Calculated properties

With the study of adsorption in BEEF-vdW (on RPBE's structures), we obtain for the (101) surface of CoNiSi4 (P4/mmm) (slab: large) a BEEF-vdW error estimate for E_ads(H) of 0.12 eV, a BEEF-vdW error estimate for E_ads(N) of 0.34 eV and a BEEF-vdW ensemble uncertainty in the adsorption energy difference between H and N of 0.43 eV.
Calculations on KIr2Ge2(001) (I4/mmm) (slab: large) with the study of adsorption in BEEF-vdW (on RPBE's structures) yield a BEEF-vdW error estimate for E_ads(H) of 0.13 eV, a σ(E_ads) of CO from the BEEF-vdW ensemble of 0.16 eV and a BEEF-vdW error estimate for the adsorption energy of H relative to that of CO of 0.09 eV.
Calculations on Zr3Ru2Ag2(001) (I4/mmm) (slab: large) with the study of adsorption in BEEF-vdW (on RPBE's structures) yield a BEEF-vdW error estimate for E_ads(H) of 0.11 eV, a σ(E_ads) of CO from the BEEF-vdW ensemble of 0.22 eV and a BEEF-vdW error estimate for the adsorption energy of H relative to that of CO of 0.13 eV.
With the study of adsorption in BEEF-vdW (on RPBE's structures), we obtain for RhOs3Te8(10-11) (R-3) (slab: large) a BEEF-vdW error estimate for E_ads(H) of 0.08 eV, a BEEF-vdW error estimate for E_ads(O) of 0.28 eV and a BEEF-vdW ensemble uncertainty in the adsorption energy difference between H and O of 0.26 eV.